{"compound": "one Ta atom on free-standing pristine monolayer InSe", "method": "RPBE on r2SCAN+rVV10 geometries", "remark": "the same calculation in r2SCAN+rVV10 missed its lab check; the atom pulls one of the sheet's from its place", "transition-state energy relative to the isolated atom, for passage through the sheet [eV]": -2.99}
{"compound": "Ge", "system": "chromium interstitial, charge-state-specific ground-state geometry", "method": "DFT-HSE06", "change in defect formation energy at -1.5% volumetric strain under hydrostatic deformation, charge state +1, Fermi level at the VBM [meV]": 93, "change in defect formation energy at +1.5% volumetric strain under hydrostatic deformation, charge state +1, Fermi level at the VBM [meV]": -89, "ΔE_form (-2% biaxial strain, (001) plane, q = +1, EF at VBM) [meV]": 260, "ΔE_form (+2% biaxial strain, (001) plane, q = +1, EF at VBM) [meV]": 21, "formation energy relative to the unstrained crystal at -1% strain under [110] uniaxial stress, charge +1, Fermi energy at the valence band edge [meV]": 106, "formation energy relative to the unstrained crystal at +1% strain under [110] uniaxial stress, charge +1, Fermi energy at the valence band edge [meV]": 4}
{"compound": "amorphous MoO3 with 4.1 OH per nm² (a model of molybdenum's native oxide)", "system": "inhibitor layer of butanal (bound by butanal → C4H8O*), 1.46 nm² cell, 0.7 molecules per nm²", "method": "r2SCAN+rVV10", "remark": "one patch of a glass that a learned potential made; some protons have moved; this layer may not form", "mean d(C-O) of the bonds to the surface [Å]": 1.47, "mean fragment charge (Bader) for the largest adsorbed piece of a molecule [e]": 0.69, "change in the cell's dipole moment from the uninhibited surface (positive if its positive end points outward) [e Å]": 0.39}
{"compound": "NH2/NH-terminated β-Si3N4(0001) (6.0 NH2 nm⁻², 6.0 NH nm⁻²)", "system": "band of the N-H stretch of hydrogen-bonded NH bonded to two Si (one mode per cell) at the reacting site after the step N-H* + SiMe3(NMe2) → N-SiMe2(NMe2)* + CH4, in-plane cell area of 1.5 nm²", "method": "r2SCAN+rVV10", "remark": "the product may have lower forms", "bond length averaged over the stretching bonds [Å]": 1.024, "axial component of the bond's Cartesian interatomic force constant [eV/Å²]": 36.4, "H···N H-bond distance [Å]": 1.97}
{"compound": "Si-alloyed anatase TiO2 with 1 Si on the Ti sublattice per 8 formula units", "system": "stress-free, space group P-42m, the ideal anatase cell's axes a ≤ b, single domain at 0 K and fixed strain", "method": "DFT (LDA)", "remark": "the same calculation in r2SCAN+rVV10 missed its lab check", "mean static dielectric constant ε0": 34.2, "εs along a": 39.4, "static permittivity εb": 39.4, "c-axis static dielectric constant": 23.8}
{"compound": "amorphous SiCN:H dielectric whose H atomic fraction is 39% (represented by Si36N22C28H54)", "system": "reaction Si-C + H2O → Si-OH + H-C of one molecule with one Si-C bond, after reaction at a single typical site (originally: bond length 1.89 Å, attacked Si with 3 N and 1 C neighbors, departing C with 2 H and 2 Si at 107°, 110° and 115° to the bond)", "method": "r2SCAN+rVV10", "remark": "the glass is a bond-switching model", "Bader charge on Si at the site of attack [e]": 3.11, "Bader effective charge of the departing C atom [e]": -0.67, "Bader charge on the O atom of the molecule [e]": -1.44, "Bader effective charge of the H atom that undergoes transfer [e]": 0.01}
{"compound": "Rh(Me-amd)(CO)2 adsorbed on Si-terminated MnP-type RhSi(011) (axes b < a < c)", "system": "Me-amd: N,N'-dimethylacetamidinate", "method": "detailed balance with unit sticking on RPBE//rev-vdW-DF2", "remark": "the same calculation in rev-vdW-DF2 missed its lab check on binding energies; some starts fell apart, so it may be short-lived", "log10 k_des (s⁻¹) at 200 °C": 3.5, "log10 k_des (s⁻¹) at 300 °C": 6.3, "log10 k_des (s⁻¹) at 400 °C": 8.3}
{"compound": "diamond cubic Si", "space_group": "Fd-3m", "system": "C on Si's site next to interstitial N, charge 0, spin 1/2, about C1 symmetry, nucleus: Si with 1 N at 1.73 Å, 1 C at 1.91 Å and 1 Si at 2.37 Å, with the most spin", "method": "DFT-HSE06", "atomic spin population (Voronoi partitioning) [electrons]": 0.422, "local s-channel spin population (PAW-sphere projection) [electrons]": 0.029, "Np↑ − Np↓ in the atom's PAW sphere [electrons]": 0.142, "Nd↑ − Nd↓ in the atom's PAW sphere [electrons]": 0.005}
{"compound": "reaction RhCl2* + H* → RhCl* + HCl* on the Al/Rh-terminated RhAl(110) surface", "method": "optB88-vdW//rev-vdW-DF2", "remark": "the same calculation in rev-vdW-DF2 missed its lab check; only an estimate, as no saddle converged", "ETS − EIS, with the reactants adsorbed separately as the initial state [eV]": 1.64}
{"compound": "amorphous phase of InGaZnO4 (270 K/ps quench)", "system": "O atom (neighbours Zn at 1.96 Å (which has 4 O), Zn at 2.04 Å (4 O), In at 2.14 Å (5 O), In at 2.31 Å (4 O); 5.13 Å from the defect) at an O vacancy holding one H (charge 0; as H on metal; the missing O was bonded to 2 In and 1 Ga; nearest metals Ga at 1.7 Å, In at 2.3 Å, In at 3.3 Å, Ga at 3.5 Å and Zn at 3.7 Å)", "method": "DFT-r2SCAN", "remark": "a learned potential made the glass; this form is never the stable one in HSE06", "l = 0 component of the spin population in the atom's PAW augmentation sphere [electrons]": 0.009, "np↑ − np↓ within the atomic PAW sphere [electrons]": 0.067}
{"compound": "β-Ga2O3", "system": "vacancy on the gallium sublattice, charge +2, spin 3/2, on the Ga site with 4 O at a mean 1.84 Å, about C1 symmetry, nucleus: O with 3 Ga at 1.87 to 2.01 Å, 4.83 Å from the atom with the most spin, mean of 2 alike", "method": "DD-PBE0 on HSE06 geometries", "remark": "a lower, rearranged state exists; the state is in doubt; the ground state is unsure", "¹⁷O isotropic hyperfine coupling constant [MHz]": -15.9, "oxygen-17 anisotropic hyperfine constant b, defined by A∥ = a + 2b [MHz]": -26.9, "¹⁷O quadrupole coupling constant [MHz]": -5.86, "atomic spin population (Voronoi partitioning) [electrons]": 0.495}
{"compound": "methylated amorphous SiO2 with 2.8 × 10¹⁴ Si-CH3/cm² and 1.4 × 10¹⁴ OH/cm² (SiOCH model)", "system": "H2 adsorbed on a full inhibitor layer of acetic acid (bound by AcOH + OH* → C2H3O2* + H2O; 0.7 per nm²), A = 1.45 nm² per cell", "method": "transition-state theory on rev-vdW-DF2//r2SCAN+rVV10", "remark": "r2SCAN+rVV10 missed its lab check on layers' densities and losses; one patch of a glass that a learned potential made; the slab may have a lower form", "base-10 logarithm of the rate constant for desorption of the intact molecule in s⁻¹ at 150 °C": 12.5, "base-10 logarithm of the rate constant for desorption of the intact molecule in s⁻¹ at 250 °C": 12.5, "base-10 logarithm of the rate constant for desorption of the intact molecule in s⁻¹ at 350 °C": 12.5, "base-10 logarithm of the rate constant for desorption of the intact molecule in s⁻¹ at 450 °C": 12.5}
{"compound": "polycrystalline bcc Mo interconnect line with no liner", "system": "depth-to-width ratio 2, at 295 K, specularity p = 0, grain length equal to conductor width", "method": "r2SCAN + a Boltzmann-Landauer line model", "remark": "not checked against measurements; some of the line model's inputs missed their lab checks; the comparison may favor copper; the grain boundaries' resistance may not be converged", "ratio of line resistance to that of Cu with a 2 nm liner, 10 nm trench": 0.890, "ratio of line resistance to that of Cu with a 2 nm liner, 20 nm trench": 1.65, "ratio of line resistance to that of Cu with a 2 nm liner, 50 nm trench": 2.38}
{"compound": "one Al atom on free-standing monolayer 1H-MoS2 with one S vacancy in the upper face, at 2% biaxial tension", "method": "HSE06+rVV10 on r2SCAN+rVV10 geometries", "remark": "not checked against measurements; assumes that the spin changes freely", "crossing barrier from the upper face to the lower face, with the landed adatom as initial state [eV]": 2.94, "out-of-plane diffusion barrier across the sheet from the bottom side, from the landing site [eV]": 2.27}
{"compound": "monolayer WS2 on a polar monolayer of α-In2Se3-type Ga2S3", "system": "2×2 on √3×√3 cells, rotated by 30°, the polar layer strained to fit, the polar layer's dipole towards WS2, which lies on its fourfold side", "method": "optB86b-vdW", "remark": "not checked against measurements", "calculated bandgap [eV]": 1.66}
{"compound": "zinc blende BP", "space_group": "F-43m", "system": "boron-site zinc", "method": "r2SCAN with HSE06 band edges", "remark": "a further charge may be stable; this method missed its lab check", "highest stable defect charge state [e]": 0.00, "q_min (lowest stable charge state) [e]": -1}
{"compound": "reaction ReBr3(g) → ReBr2(g) + Br(g)", "method": "PBE0-D3(BJ)//ωB97X-D3(BJ)", "remark": "not checked against measurements", "bond dissociation energy (BDE) at 0 K [eV]": 2.79}
{"compound": "RuAl", "space_group": "Pm-3m", "system": "free-standing (111) slab, 1.12 nm thick,, 13 atomic planes, Al termination on each side, ordered Cl adsorption on the top surface at 6.5 atoms nm⁻², [1-21] transport at 300 K", "method": "DFT-r2SCAN", "remark": "not checked against measurements", "ballistic electrical conductance per unit transverse length [G₀/nm]": 11.9, "conductance per unit cross-section in the ballistic limit [×10¹⁵ S/m²]": 0.822, "ratio of ballistic conductance per cross-sectional area to that of the bulk": 0.601, "bulk-normalized conductivity (CRTA, same τ as bulk)": 0.322, "ballistic conductance relative to the clean film along the same crystal direction": 1.13}
{"compound": "gaseous WSCl", "system": "name: chlorosulfidotungsten", "method": "r2SCAN-D4//ωB97X-D3(BJ)", "remark": "the doublet is spin-contaminated, so the true gap may differ much", "doublet-state electronic energy with respect to the quartet state [eV]": 0.41}
{"compound": "gas-phase dissociation CH2NHMe → CH2=NH + CH3", "system": "parent molecule: methylaminomethyl radical", "method": "ωB97M-V//ωB97X-D3(BJ)", "remark": "not checked against measurements", "bond dissociation energy (BDE) at 0 K [eV]": 0.89}
{"compound": "gas-phase reaction Si(OiPr)4 → Si(OH)(OiPr)3 + propene", "method": "transition-state theory on CCSD(T)//PBE0-D3(BJ)", "remark": "not checked against measurements", "log10 of the high-pressure-limit unimolecular rate constant k∞ in s⁻¹ at 200 °C": -14.3, "log10 of the high-pressure-limit unimolecular rate constant k∞ in s⁻¹ at 300 °C": -9.2, "log10 of the high-pressure-limit unimolecular rate constant k∞ in s⁻¹ at 400 °C": -5.7}
{"compound": "gaseous SnMe3F", "system": "name: fluorotrimethyltin", "method": "B2GP-PLYP-D3(BJ)//ωB97X-D3(BJ)", "remark": "not checked against measurements; the ion is at best metastable", "vertical electron detachment energy of the anion [eV]": 1.48}
{"compound": "C54 TiSi2(001) roughened by a half-monolayer strip of its own atoms between two straight steps", "system": "steps about 12.4 Å apart, 118 Å² surface cell, with a the shortest axis and c the longest", "method": "r2SCAN + Boltzmann transport", "remark": "this method missed its lab check on pure metals; the bare face reconstructs in this cell", "degree of diffuse electron scattering, 1 - p (0 when purely specular)": 0.691, "excess resistivity × film thickness per surface, thick-film limit, mean over current directions [μΩ cm nm]": 11.35, "thickness times the resistivity added by one surface of a thick film, for [1-10] current running along the steps [μΩ cm nm]": 9.29, "added resistivity times thickness per surface of a thick film (current perpendicular to [1-10], across the steps) [μΩ cm nm]": 13.43}
{"compound": "Ru", "space_group": "P6_3/mmc", "system": "exchange of a solute Mg atom with a neighboring Ru vacancy, jump distance 2.64 Å, fractional displacement (0.33, 0.67, 0.5)", "method": "RPBE", "remark": "not checked against measurements", "migration energy Em [eV]": 0.66}
{"compound": "substrate-free 1L 2H-MoTe2 with one Na adatom", "method": "DFT-HSE06", "remark": "a charge is only barely stable", "most stable charge state for EF at midgap [e]": 1, "most positive thermodynamically stable charge [e]": 1, "q_min (stable charge states) [e]": -1}
{"compound": "H interstitial at the coincidence-site-lattice interface between NiAl(110) and Ta-terminated TaN(0001) with the WC structure", "system": "A = 1.51 nm² per solute, coincidence lattice of 13:20 surface meshes, azimuthal rotation 16.1°, TaN strained by 1.5% and -0.6%", "method": "DFT-PBEsol", "remark": "the same calculation in r2SCAN missed its lab check; an idealized interface, with no sites tried inside the TaN; the conductor would break within itself first", "Rice-Wang change in work of separation per solute atom, solute on the NiAl fracture surface (negative if embrittling) [eV]": -0.27}
{"compound": "amorphous In-Zn-O with In:Zn = 1:1", "system": "O atom (bonded to 3 In; 3.79 Å from the defect) at an O vacancy holding two H (charge +2; as one H on metal and a hydroxyl; the missing O was bonded to 2 In and 1 Zn; nearest metals Zn at 1.9 Å, In at 2.0 Å, In at 2.3 Å, In at 3.2 Å and In at 3.4 Å)", "method": "DFT-r2SCAN", "remark": "not checked against measurements; a learned potential made the glass; without the cell's charged background, about 0.2 eV higher per unit of positive charge; with the core hole its sign may differ", "initial-state oxygen 1s core-electron binding energy minus its mean value in the film without defects [eV]": -0.15, "O 1s binding energy shift in the initial-state approximation, relative to the same atom without the defect [eV]": 0.04}
{"compound": "SrPtGe3", "space_group": "I4mm", "system": "at the r2SCAN equilibrium geometry", "method": "DFT-r2SCAN", "a-axis ρ₀λ figure of merit in the constant-mean-free-path approximation [×10⁻¹⁶ Ω m²]": 16.4, "ρ₀λ product along c (constant mean free path approximation) [×10⁻¹⁶ Ω m²]": 20.4, "ρ0λ from the directionally averaged conductivity in the constant-mean-free-path approximation [×10⁻¹⁶ Ω m²]": 17.6}
{"compound": "GaN", "system": "gallium-site iridium, M_tot = 1 μ_B at q = +1, M_tot = 2 μ_B at q = 0", "method": "DFT-r2SCAN", "remark": "such values missed their lab check", "PL FWHM (0 K, hole capture, initial charge 0) [eV]": 0.34}
{"compound": "monoclinic HfO2", "space_group": "P2_1/c", "system": "hafnium-site nickel, M_tot = 2 μ_B at q = -2, M_tot = 1 μ_B at q = -3", "method": "DD-r2SCAN", "remark": "the carrier changes its orbital on the way; one vibration describes it poorly; such barriers missed their lab check, and real ones can be far lower", "height of the crossing point above the initial-state minimum in the configuration coordinate diagram, electron capture at q = -2 [eV]": 0.38}
{"compound": "3C-SiC", "space_group": "F-43m", "system": "silicon-site palladium, charge state +2, free-carrier scattering neglected", "method": "PBEsol (partly with r2SCAN force constants) + T-matrix and Boltzmann transport", "remark": "the same calculation in r2SCAN missed its lab check on dopants that give free carriers; the defect's scattering is probably a little low; may not be converged in the phonon mesh; from a small supercell, whose images affect the defect strongly", "lattice thermal conductivity at 300 K for a defect concentration of 1 × 10¹⁷ cm⁻³ [W/(m K)]": 478, "κph (T = 300 K, n_def = 1 × 10¹⁸ cm⁻³) [W/(m K)]": 449, "lattice thermal conductivity at 300 K for a defect concentration of 1 × 10¹⁹ cm⁻³ [W/(m K)]": 358, "κ_latt(300 K) at a defect concentration of 1×10²⁰ cm⁻³ [W/(m K)]": 187}
{"compound": "anatase-phase TiO2 with 2 Ti replaced by Sc and 2 O replaced by Cl in a cell of 8 formula units", "system": "lowest-energy config. found, stress σ = 0, s.g. P1, ideal anatase axes a ≤ b", "method": "DFT (LDA)", "remark": "not checked against measurements", "cell length a [Å]": 3.771, "b-axis length [Å]": 3.790, "unit-cell dimension c [Å]": 11.175, "formula unit volume Vfu [Å^3]": 39.50, "greatest deviation of any interaxial angle from 90° [°]": 8.3}